Formula; System; Method; Remark; Size of its energy difference between the two domains [eV]
Y in place of Zr paired with a vacancy of O at the 180° domain wall on (100) in polar orthorhombic (Pca21) ZrO2; with the tetragonal pattern kept and the polar layers in register, charge +1, defect at (0, 0, 0) and (0.25, -0.25, 0.25) of the non-polar parent's cell, 3-fold O site, one defect per 51 Å² of wall; HSE06 on r2SCAN+rVV10 geometries; "not checked against measurements; the defect changes its form as the wall passes; uncorrected for its images' field, which can attract the wall"; 0.072
Sr-for-Hf substitution at the (010)-plane 180° ferroelectric domain wall in o-phase (Pca2_1) Hf₀.₅Zr₀.₅O₂; with the tetragonal pattern kept and the polar layers in register, cations ordered in planes that alternate along c, charge -2, defect at (0, 0, 0) of the non-polar parent's cell, one defect per 53 Å² of wall; LDA on r2SCAN+rVV10 geometries; "not checked against measurements; uncorrected for its images' field, which can attract the wall"; 0.001
a proton bound to O at the 180° domain wall on (11-20) in R3c LiTaO3; the Y wall, charge +1, defect at (0.25, 0.625, 0.875) of the non-polar parent's rhombohedral cell, one defect per 81 Å² of wall; r2SCAN on r2SCAN+rVV10 geometries; "not checked against measurements; uncorrected for its images' field, which can attract the wall"; 0.006
yttrium replacing hafnium paired with a vacancy of oxygen at the 180-degree domain wall on (100) in polar orthorhombic (Pca21) Hf₀.₅Zr₀.₅O₂; with the tetragonal pattern kept and the polar layers in register, cations ordered in planes that alternate along c, charge +1, defect at (0, 0, 0) and (0.25, -0.25, 0.25) of the non-polar parent's cell, 3-fold O site, one defect per 51 Å² of wall; r2SCAN on r2SCAN+rVV10 geometries; "not checked against measurements; the defect changes its form as the wall passes; uncorrected for its images' field, which can attract the wall"; 0.113
Si-for-Hf substitution at the (010)-plane 180° ferroelectric domain wall in o-phase (Pca2_1) Hf₀.₅Zr₀.₅O₂; with the tetragonal pattern kept and the polar layers in register, cations ordered in planes that alternate along c, at -2% biaxial strain across the polar axis, charge 0, defect at (0, 0, 0) of the non-polar parent's cell, one defect per 53 Å² of wall; LDA on r2SCAN+rVV10 geometries; not checked against measurements; 0.006
O-site vacancy at the (100)-plane 180° domain wall in Pca2₁ orthorhombic HfO₂; with the tetragonal pattern kept and the polar layers in register, charge +2, defect at (0.25, 0.25, 0.25) of the non-polar parent's cell, 4-fold O site, one defect per 51 Å² of wall; LDA on r2SCAN+rVV10 geometries; "not checked against measurements; uncorrected for its images' field, which can attract the wall"; 0.009
Sr replacing Al at the 180° (101̄0) DW in wurtzite-phase AlN; the zigzag inversion boundary IDB*, charge -1, one defect per 93 Å² of wall; r2SCAN on r2SCAN+rVV10 geometries; "not checked against measurements; uncorrected for its images' field, which can attract the wall"; 0.000
a proton bound to O at the 180° domain wall on (010) in polar orthorhombic (Pca21) HfO2; with the tetragonal pattern reversed and the polar layers in register, which is locally Pbca, charge +1, defect at (0.25, 0.25, 0.25) of the non-polar parent's cell, 4-fold O site, one defect per 53 Å² of wall; r2SCAN on r2SCAN+rVV10 geometries; "not checked against measurements; the proton changes its anion as the wall passes; uncorrected for its images' field, which can attract the wall; the defect changes its form as the wall passes"; 0.001
Mg replacing Al at the 180° (213̄0) DW in wurtzite-phase AlN; an IDB* with a kink every 2½ cells, whose step moves those kinks, at -2% biaxial strain across the polar axis, charge -1, one defect per 81 Å² of wall; LDA on r2SCAN+rVV10 geometries; "not checked against measurements; uncorrected for its images' field, which can attract the wall"; 0.000
Gd-for-Hf substitution at the (100)-plane 180° ferroelectric domain wall in o-phase (Pca2_1) Hf₀.₅Zr₀.₅O₂; with the tetragonal pattern kept and the polar layers in register, cations ordered in planes that alternate along c, charge -1, defect at (0, 0, 0) of the non-polar parent's cell, one defect per 51 Å² of wall; LDA on r2SCAN+rVV10 geometries; "not checked against measurements; the two domains differ here, though by symmetry they shouldn't; uncorrected for its images' field, which can attract the wall"; 0.029
interstitial proton attached to O at the 180° domain wall lying in the (010) plane of the polar o-phase (Pca2₁) of Hf₀.₅Zr₀.₅O₂; with the tetragonal pattern kept and the polar layers in register, cations ordered in planes that alternate along c, charge +1, defect at (0.25, 0.75, 0.25) of the non-polar parent's cell, 3-fold O site, one defect per 53 Å² of wall; r2SCAN on r2SCAN+rVV10 geometries; "not checked against measurements; the proton changes its anion as the wall passes; uncorrected for its images' field, which can attract the wall"; 0.022
N-for-O substitution at the (100)-plane 180° ferroelectric domain wall in o-phase (Pca2_1) Hf₀.₅Zr₀.₅O₂; with the tetragonal pattern kept and the polar layers in register, cations ordered in planes that alternate along c, charge -1, defect at (0.25, 0.75, 0.25) of the non-polar parent's cell, 3-fold O site, one defect per 51 Å² of wall; HSE06 on r2SCAN+rVV10 geometries; "not checked against measurements; uncorrected for its images' field, which can attract the wall"; 0.035
Sr-for-Hf substitution at the (010)-plane 180° ferroelectric domain wall in o-phase (Pca2_1) HfO₂; with the tetragonal pattern kept and the polar layers in register, charge -2, defect at (0, 0, 0) of the non-polar parent's cell, one defect per 53 Å² of wall; LDA on r2SCAN+rVV10 geometries; "not checked against measurements; uncorrected for its images' field, which can attract the wall"; 0.003
La in place of Zr paired with a vacancy of O at the 180° domain wall on (010) in polar orthorhombic (Pca21) ZrO2; with the tetragonal pattern reversed and the polar layers in register, which is locally Pbca, charge +1, defect at (0, 0, 0) and (-0.25, -0.25, -0.25) of the non-polar parent's cell, 3-fold O site, one defect per 54 Å² of wall; HSE06 on r2SCAN+rVV10 geometries; "not checked against measurements; the defect changes its form as the wall passes; uncorrected for its images' field, which can attract the wall"; 1.270
Si in place of Hf at the head-to-tail 90° domain wall on (011) in polar orthorhombic (Pca21) HfO2; a twin that exchanges b and c, by the operation (a,c,b), charge 0, defect at (0, 0, 0) of the non-polar parent's cell, one defect per 74 Å² of wall; PBEsol on r2SCAN+rVV10 geometries; not checked against measurements; 0.001
lanthanum replacing hafnium paired with a vacancy of oxygen at the 180-degree domain wall on (110) in polar orthorhombic (Pca21) Hf₀.₅Zr₀.₅O₂; with the tetragonal pattern reversed and the polar layers in register, cations ordered in planes that alternate along c, charge +1, defect at (0, 0, 0) and (0.25, -0.25, 0.25) of the non-polar parent's cell, 3-fold O site, one defect per 74 Å² of wall; r2SCAN+rVV10; "not checked against measurements; the defect changes its form as the wall passes; uncorrected for its images' field, which can attract the wall"; 0.000
Y-for-Hf substitution at the (010)-plane 180° ferroelectric domain wall in o-phase (Pca2_1) HfO₂; with the tetragonal pattern kept and the polar layers in register, at -1% biaxial strain across the polar axis, charge -1, defect at (0, 0, 0) of the non-polar parent's cell, one defect per 53 Å² of wall; r2SCAN on r2SCAN+rVV10 geometries; "not checked against measurements; uncorrected for its images' field, which can attract the wall"; 0.001
interstitial O at the 180° domain wall on (010) in polar orthorhombic (Pca21) Hf0.5Zr0.5O2; with the tetragonal pattern kept and the polar layers in register, cations ordered in planes that alternate along c, charge -2, defect at (0, 0, 0.5) of the non-polar parent's cell, one defect per 53 Å² of wall; PBEsol on r2SCAN+rVV10 geometries; "not checked against measurements; the defect partly reverses its neighbours; the defect changes its form as the wall passes; uncorrected for its images' field, which can attract the wall"; 0.000
La in place of Hf paired with a vacancy of O at the 180° domain wall on (110) in polar orthorhombic (Pca21) HfO2; with the tetragonal pattern reversed and the polar layers in register, charge +1, defect at (0, 0, 0) and (0.25, -0.25, 0.25) of the non-polar parent's cell, 3-fold O site, one defect per 73 Å² of wall; HSE06 on r2SCAN+rVV10 geometries; "not checked against measurements; uncorrected for its images' field, which can attract the wall"; 0.001
Ti in place of Hf at the 180° domain wall on (100) in polar orthorhombic (Pca21) Hf0.5Zr0.5O2; with the tetragonal pattern reversed and the polar layers in register, cations ordered in planes that alternate along c, charge 0, defect at (0, 0, 0) of the non-polar parent's cell, one defect per 51 Å² of wall; PBEsol on r2SCAN+rVV10 geometries; not checked against measurements; 0.002
Ce-for-Hf substitution at the (100)-plane 180° ferroelectric domain wall in o-phase (Pca2_1) HfO₂; with the tetragonal pattern kept and the polar layers in register, charge 0, defect at (0, 0, 0) of the non-polar parent's cell, one defect per 51 Å² of wall; r2SCAN+rVV10; not checked against measurements; 0.004
Gd in place of Hf at the head-to-tail 90° domain wall on (011) in polar orthorhombic (Pca21) HfO2; a twin that exchanges b and c, by the operation (a,c,b), charge -1, defect at (0, 0, 0) of the non-polar parent's cell, one defect per 74 Å² of wall; r2SCAN+rVV10; "not checked against measurements; the periodic cell distorts the wall's potential step; uncorrected for its images' field, which can attract the wall"; 0.000
Al in place of Zr at the 180° domain wall on (010) in polar orthorhombic (Pca21) ZrO2; with the tetragonal pattern kept and the polar layers in register, charge -1, defect at (0, 0, 0) of the non-polar parent's cell, one defect per 54 Å² of wall; r2SCAN on r2SCAN+rVV10 geometries; "not checked against measurements; uncorrected for its images' field, which can attract the wall"; 0.000
Sr in place of Zr at the 180° domain wall on (010) in polar orthorhombic (Pca21) ZrO2; with the tetragonal pattern kept and the polar layers in register, charge -2, defect at (0, 0, 0) of the non-polar parent's cell, one defect per 54 Å² of wall; LDA on r2SCAN+rVV10 geometries; "not checked against measurements; the periodic cell distorts the wall's potential step; uncorrected for its images' field, which can attract the wall"; 0.001
O-site vacancy at the (100)-plane 180° domain wall in Pca2₁ orthorhombic ZrO₂; with the tetragonal pattern reversed and the polar layers in register, charge +2, defect at (0.25, 0.75, 0.25) of the non-polar parent's cell, 3-fold O site, one defect per 51 Å² of wall; HSE06 on r2SCAN+rVV10 geometries; "not checked against measurements; uncorrected for its images' field, which can attract the wall"; 0.001
Hf-for-Zr substitution at the (100)-plane 180° ferroelectric domain wall in o-phase (Pca2_1) ZrO₂; with the tetragonal pattern kept and the polar layers in register, charge 0, defect at (0, 0, 0) of the non-polar parent's cell, one defect per 51 Å² of wall; r2SCAN+rVV10; not checked against measurements; 0.000
Al-for-Hf substitution at the (100)-plane 180° ferroelectric domain wall in o-phase (Pca2_1) HfO₂; with the tetragonal pattern kept and the polar layers in register, charge -1, defect at (0, 0, 0) of the non-polar parent's cell, one defect per 51 Å² of wall; HSE06 on r2SCAN+rVV10 geometries; "not checked against measurements; uncorrected for its images' field, which can attract the wall"; 0.011
Sc-for-Hf substitution at the (100)-plane 180° ferroelectric domain wall in o-phase (Pca2_1) HfO₂; with the tetragonal pattern kept and the polar layers in register, charge -1, defect at (0, 0, 0) of the non-polar parent's cell, one defect per 51 Å² of wall; r2SCAN on r2SCAN+rVV10 geometries; "not checked against measurements; uncorrected for its images' field, which can attract the wall"; 0.002
interstitial proton attached to O at the 180° domain wall lying in the (100) plane of the polar o-phase (Pca2₁) of ZrO₂; with the tetragonal pattern kept and the polar layers in register, charge +1, defect at (0.25, 0.75, 0.25) of the non-polar parent's cell, 3-fold O site, one defect per 51 Å² of wall; r2SCAN+rVV10; "not checked against measurements; uncorrected for its images' field, which can attract the wall"; 0.006
aluminum replacing hafnium paired with a vacancy of oxygen at the 180-degree domain wall on (010) in polar orthorhombic (Pca21) Hf₀.₅Zr₀.₅O₂; with the tetragonal pattern kept and the polar layers in register, cations ordered in planes that alternate along c, charge +1, defect at (0, 0, 0) and (-0.25, -0.25, 0.25) of the non-polar parent's cell, 3-fold O site, one defect per 53 Å² of wall; r2SCAN on r2SCAN+rVV10 geometries; "not checked against measurements; uncorrected for its images' field, which can attract the wall"; 0.132
Gd replacing Al at the 180° (213̄0) DW in wurtzite-phase AlN; an IDB* with a kink every 2½ cells, whose step moves those kinks, charge 0, one defect per 82 Å² of wall; r2SCAN on r2SCAN+rVV10 geometries; not checked against measurements; 0.000
Nb in place of Hf at the 180° domain wall on (100) in polar orthorhombic (Pca21) HfO2; with the tetragonal pattern kept and the polar layers in register, charge +1, defect at (0, 0, 0) of the non-polar parent's cell, one defect per 51 Å² of wall; HSE06 on r2SCAN+rVV10 geometries; "not checked against measurements; uncorrected for its images' field, which can attract the wall"; 0.006